Calculated properties

formula  symmetry  case  theory  remark  result
bixbyite yttria  -  Zn-for-Y substitution, charge 0, spin 1/2, on the Y site with 6 O at a mean 2.28 Å, about C1 symmetry, nucleus: Zn with 4 O at 2.00 to 2.21 Å, part of the defect, 2.86 Å from the atom with the most spin  PBEsol on HSE06 geometries  a lower, rearranged state exists  atomic spin population (Voronoi partitioning) 0.004 electrons
In-Ga-Zn oxide (amorphous, 4:1:1 metal atomic ratio)  -  In atom (bonded to 5 O at 2.10 to 2.34 Å), defect-free, quenched sample 5  HSE06 on r2SCAN geometries  such values missed their lab check, which had only other elements; a learned potential made the glass  ¹¹⁵In nuclear quadrupole coupling constant (C_Q) 202 MHz
HZO (HfZrO$_4$)  Pc  vacancy–Si defect pair ($\mathrm{v_{O}}$–$\mathrm{Si_{Hf}}$), polar orthorhombic phase, Hf and Zr in alternate (001) planes, charge -1, spin 1/2, on the O site with 2 Hf and 1 Zr at a mean 2.11 Å, about C1 symmetry, nucleus: Zr with 7 O at 2.09 to 2.29 Å, 3.12 Å from the atom with the most spin  DD-PBE0 on HSE06 geometries  the isotropic part is numerically unsure by about 3 MHz; the isotropic part lacks core polarization  ⁹¹Zr isotropic hyperfine coupling constant 16.3 MHz
In_Si substitutional defect near the amorphous SiO$_2$–amorphous InGaZnO$_4$ interface, model 2  -  0.3 Å into the amorphous SiO2 from interface 1, at a site bonded to 4 O  HISS  one site in one model; shallow levels aren't counted; includes a wider rearrangement of the stack  thermodynamically stable charge state with E$_F$ at the valence band maximum of amorphous InGaZnO$_4$ 1 e; thermodynamically stable charge state for E$_F$ at the a-InGaZnO$_4$ CBM -1 e
gold (Au)  Fm$\bar{3}$m  W solute  optB86b-vdW on r2SCAN geometries  the same calculation in r2SCAN missed its lab check on differences between solutes  activation energy for vacancy-mediated diffusion at equilibrium, referenced to the most stable site 2.27 eV
GaAlAs2 (P-4m2) with Cd on 3.12% of the Al sites (3.4×10²⁰ cm⁻³)  -  ordered alloy, periodic array of neutral dopants, at the undoped r2SCAN lattice  r²SCAN  the same calculation in HSE06 missed its lab check  effect of spin-orbit interaction on the optical effective mass m*$_{opt}$ (pure host, rigid bands, equal hole count) 23 %
a-In-Ga-O (cation ratio In:Ga = 1:1)  -  Ga atom (bonded to 4 O; 2.78 Å from the defect) at interstitial H (charge +1; as a hydroxyl; nearest metals In at 2.5 Å, In at 2.6 Å, In at 2.7 Å, Ga at 2.8 Å and Ga at 2.8 Å)  LAK on r2SCAN geometries  such values missed their lab check; a learned potential made the glass; includes a lasting rearrangement of the glass  ⁷¹Ga quadrupole coupling constant (C_Q) 17.5 MHz
cyclo[C(O)CHCH$_2$CHCHCHCHCH]* → cyclo[CCHCH$_2$CHCHCHCHCH]* + O* on Rh(100)  -  -  r2SCAN+rVV10//rev-vdW-DF2  the same calculation in rev-vdW-DF2 missed its lab check  activation energy from the adsorbed reactant 1.54 eV
β-ZrF$_4$(100) with one extra ZrF$_4$ unit  -  reaction Zr(NMe2)2* + F* + HNMe2(g) → Zr(NMe2)3* + HF(g) at the added Zr atom (originally bonded to 6 F), 1.54 nm² cell  HSE06-D3(BJ)//r2SCAN+rVV10  not checked against measurements; a state may be metastable  reaction energy of the ligand's uptake 0.34 eV
reaction CCC* → C2* + C* on Al/Cu-terminated η2-CuAl(001) (axes b < c < a)  -  -  harmonic transition-state theory on optB88-vdW//rev-vdW-DF2  the same calculation in rev-vdW-DF2 missed its lab check on barriers  log10 of the rate constant of the forward reaction in s⁻¹ at 200 °C 1.9; log10 of the rate constant of the forward reaction in s⁻¹ at 300 °C 3.9; log10 of the rate constant of the forward reaction in s⁻¹ at 400 °C 5.3; 300 °C reverse rate constant per site at unit coverages, log10(k/s⁻¹) 2.3
zircon (ZrSiO$_4$)  -  P-for-Si substitution, charge 0, spin 1/2, about Cs symmetry, nucleus: O with 1 Si at 1.61 Å and 2 Zr at 2.19 Å, 2.19 Å from the atom with the most spin  r2SCAN on HSE06 geometries  this charge is never the stable one  atomic spin population (Voronoi partitioning) 0.030 electrons
gas-phase reaction ZnMe(OEt) → ZnMe(OH) + C2H4  -  -  ωB97M-V//PBE0-D3(BJ)  not checked against measurements  Δ$_r$G (298 K, 1 bar) 2 kJ/mol; Δ$_r$G (500 K, 1 bar) -31 kJ/mol
hydroxylated monoclinic ZrO$_2$(001) with 7.5 μ-OH per nm², after adsorbing 5.6 HCl/nm²  -  removal of one surface atom as H2O(g), 1.07 nm² cell  r2SCAN+rVV10  not checked against measurements; a rebuilt layer, which a real surface needn't reach; an upper bound  removal energy of the most easily removed site found, with surface species providing any ligands 1.20 eV
baddeleyite-type hafnia  -  vacancy–W defect pair ($\mathrm{v_{O}}$–$\mathrm{W_{Hf}}$), charge -2, spin 1, on the O site with 3 Hf at a mean 2.08 Å, about C1 symmetry  r2SCAN on HSE06 geometries  the ground state is unsure  N↑ − N↓ summed over all Hf atoms 0.26 electrons; N↑ − N↓ summed over all O atoms 0.48 electrons; N↑ − N↓ summed over all W atoms 1.26 electrons
clean MgO(100) slab  -  F atom (bonded to Mg of the surface; one of 2 alike) of reacted NF3 (split into FN (on Mg and O) and 2 × F (on Mg)), coverage 0.71 per nm²  HSE06 ΔSCF on r2SCAN+rVV10 geometries  not checked against measurements; other products may be lower; less sure, as electrons probably drifted into a level that the hole pulls down  F 1s binding energy shift relative to F bonded to N in gas-phase NF$_3$ -8.11 eV
diffusion of the pair of substitutional Cl and a vacancy on Al sites along the coincidence interface of Al3Sc(111) with O-terminated α-quartz SiO2(0001)  -  matched at 3:4 surface cells, rotated by 30°, SiO2 strained by 1.7% and 1.7%  GGA-PBEsol  the same calculation in r2SCAN missed its lab check; an idealized interface; a lower structure may exist  defect formation energy at the boundary minus that of the same defect in bulk Al$_3$Sc -4.25 eV
the reaction Ru(Me-amd)2(CO)2* → Ru(Me-amd)(CO)2* + Me-amd* on Ru(0001) precovered with 12.6 Si per nm²  -  1.59 nm² cell, Me-amd: N,N'-dimethylacetamidinate  rev-vdW-DF2  this method missed its lab check on clean surfaces' barriers; the layer has a lower arrangement that the search missed; the surface itself rearranges; the search may have missed a lower arrangement of the layer; the path may rise further; only an estimate, as no saddle converged  transition-state energy relative to the gas-phase reactant -0.88 eV
O_i near the a-Al$_2$O$_3$/a-SiO$_2$ interface  -  2.0 Å into the amorphous Al2O3 from interface 1, bonded to 3 Al at charge +2, bonded to 4 Al at charge -2  HISS  one site in one model; a metastable level in HSE06; includes a wider rearrangement of the stack; not converged with the cell's size; an unsure charge correction; the same calculation in HSE06 missed its lab check  thermodynamic transition level ε(-1/-2) relative to the valence band maximum of amorphous Al$_2$O$_3$ 1.35 eV
tetragonal (P4mm) PbTiO$_3$(001) sandwiched between short-circuited Pt(001) electrodes  -  17 cation planes thick, ending in TiO2, fcc Pt strained to fit the film, abrupt single-domain model, with Al in place of all the outermost cations at its top interface, polarized toward the top interface  RPBE on r2SCAN+rVV10 geometries  not checked against measurements; carriers spilled into the film in r2SCAN+rVV10, so barriers and fields reflect a pinned band edge, not the interface  Φ$_n$(top interface) − Φ$_n$(stoichiometric top interface) -0.35 eV
reaction Ni(iPr-dad)2(g) + 1/2 [Al(N(CH3)2)3]2(g) → NiAl(s) + 2 iPr-dad(g) + 3/2 HN(CH3)2(g) + 3/2 CH3NCH2(g)  -  iPr-dad: 1,4-diisopropyl-1,4-diazabutadiene  r2SCAN+rVV10//rev-vdW-DF2  this method missed its lab check, putting depositions too far uphill  electronic contribution to the reaction energy 3.33 eV; reaction free energy ΔG(T = 200 °C, p$_i$ = 1 bar for each gas) -0.04 eV; reaction free energy ΔG(T = 300 °C, p$_i$ = 1 bar for each gas) -0.69 eV; reaction free energy ΔG(T = 400 °C, p$_i$ = 1 bar for each gas) -1.33 eV
silylated SiO$_2$ (α-cristobalite, (101) face) with 2.4 –OSi(CH₃)₃ and 2.4 residual OH per nm²  -  C atom (in a molecule with no bond to the surface; bonded to 2 H, C and P) of intact adsorbed BuPO3H2, coverage 0.61 per nm²  r2SCAN ΔSCF on r2SCAN+rVV10 geometries  not checked against measurements; one of several forms of this termination  core-level C 1s binding-energy shift (relative to C bonded to 2 H, C and P in gaseous BuPO3H2) -0.89 eV; initial-state part of the C 1s shift (relative to C bonded to 2 H, C and P in gaseous BuPO3H2) -0.13 eV; final-state (screening) part of the C 1s shift (relative to C bonded to 2 H, C and P in gaseous BuPO3H2) -0.76 eV
polar o-HfO$_2$ co-doped on the cation sublattice with La (3.12%) and P (3.12%)  -  stress-free, one quasi-random Hf30LaPO64 cell, uniform polarization reversal with the polar and spacer layers swapping roles  r²SCAN  not checked against measurements  energy of the switched state referenced to the as-built state, dopants staying on the same sites 8.1 meV per formula unit; P$_{sp}$ (half the switching charge along c) 44.6 μC/cm2
cadmium telluride (CdTe)  -  N-for-Te substitution, with the pure elements as reservoirs  HSE  not checked against measurements  ΔH$_f$ (E$_F$ = E$_{VBM}$ + E$_g$/2) 3.40 eV; most stable charge state with the Fermi level at midgap -1 e; formation energy E$_f$ of the defect with charge -1 for a Fermi level at the top of the valence band 4.18 eV
a-In-Zn-O (cation ratio In:Zn = 1:3)  -  O atom (bonded to 1 In and 3 Zn; 3.14 Å from the defect) at interstitial H (charge -1; as a hydroxyl; nearest metals Zn at 2.5 Å, Zn at 2.6 Å, Zn at 2.7 Å, Zn at 2.7 Å and Zn at 2.8 Å)  LAK on r2SCAN geometries  such values missed their lab check; a learned potential made the glass; it may ionize in a larger cell; metals trap two of the electrons, and in HSE06 such forms are almost never as stable as charge +1; includes a lasting rearrangement of the glass  C_Q(¹⁷O) 2.07 MHz
zinc oxide (ZnO)  -  Na–N defect pair ($\mathrm{Na_{Zn}}$–$\mathrm{N_{O}}$), charge -1, spin 1/2, about C3v symmetry, nucleus: Zn with 4 O at 1.97 to 2.00 Å, 2.89 Å from the atom with the most spin  DD-PBE0 on HSE06 geometries  the isotropic part lacks core polarization  isotropic part of the zinc-67 hyperfine coupling -5.79 MHz; Zn-67 anisotropic HFCC A$_{dip}$ (A∥ = A$_{iso}$ + 2A_dip) 0.47 MHz
InGaZnO$_4$ (R3m) doped with silicon to 4.9×10²⁰ atoms/cm³ (4% of the gallium sites)  -  crystal with Ga and Zn in separate layers, periodic array of neutral dopants, at the undoped r2SCAN lattice, no spin-orbit coupling  TASK on r2SCAN geometries  the same calculation in HSE06 missed its lab check  theoretical electron-induced band gap change in the pristine host (jellium model, equal carrier density) -0.011 eV; shift of the absorption edge to higher energy in the dopant-free host with the same number of extra electrons in jellium 0.714 eV; conductivity effective mass of the undoped host with an equal electron concentration in jellium 0.367 m0; unscreened plasma energy ħω_p of the undoped host at the same electron density in jellium 1.36 eV
an extra Ag atom in amorphous Ta2O5  -  mean over cells' lowest sites  DD-PBE0 on r2SCAN geometries  not checked against measurements; a learned potential made the glass; charge or spin leaves the guest in some cells; a charge between them is left out, as it didn't stay on the guest  (+/−) CTL above the VBM 4.61 eV
oxidative addition reaction Ru(CO)$_4$ + HBr → RuHBr(CO)$_4$ in the gas phase  -  -  r2SCAN-D4//ωB97X-D3(BJ)  the same calculation in ωB97M-V missed its lab check on transition metals' reaction enthalpies  heat of reaction ΔH at 298 K -150.8 kJ/mol
clean AlN(10$\bar{1}$0) slab  -  N atom (in C10H24N3W; bonded to C and W) of reacted W(NtBu)2(NMe2)2 (split into C10H24N3W (on Al and N) and C2H6N (on Al)), coverage 0.59 per nm²  HSE06 ΔSCF on r2SCAN+rVV10 geometries  not checked against measurements; other products may be lower  core-level N 1s binding-energy shift (relative to N bonded to C and W in gaseous W(NtBu)2(NMe2)2) 0.97 eV
elementary step Ir(C$_2$H$_4$)* → C$_2$H$_4$* + Ir* on an Al/Ir-terminated IrAl(110) slab carrying 5.9 preadsorbed AlCl per nm²  -  1.02 nm² cell  rev-vdW-DF2  this method missed its lab check on clean surfaces' barriers; an adsorbed state may be short-lived; the layer rearranges into a higher form than its reference, and a lower one may exist; only an estimate, as no saddle converged  reverse reaction barrier with respect to separately adsorbed products 1.58 eV
amorphous Ga-Zn oxide (Ga:Zn = 1:1)  -  Ga atom (bonded to 4 O; 3.42 Å from the defect) at interstitial H (charge +1; as a hydroxyl; nearest metals Ga at 2.4 Å, Zn at 2.4 Å, Ga at 2.7 Å, Ga at 2.7 Å and Zn at 2.9 Å)  HSE06 on r2SCAN geometries  such values missed their lab check; a learned potential made the glass; includes a lasting rearrangement of the glass  ⁷¹Ga quadrupole coupling constant (C_Q) 23.5 MHz
Pd$_2$In  Pnma  -  r2SCAN with spin–orbit coupling + Boltzmann transport  the same calculation in r2SCAN missed its lab check  electron mean free path λ along a at 295 K, from the ρλ product and the phonon-limited resistivity 9.23 nm; electron mean free path in the b direction at 295 K, as the ρλ product over the electron-phonon resistivity 10.8 nm; c-axis electron mean free path at 295 K, ρλ/ρ$_{ph}$ 13.5 nm; a-axis electron mean free path at 295 K (current-weighted average) 11.0 nm; current-weighted electron MFP along b at 295 K 12.3 nm; λ$_e$ along c (current-weighted, T = 295 K) 15.5 nm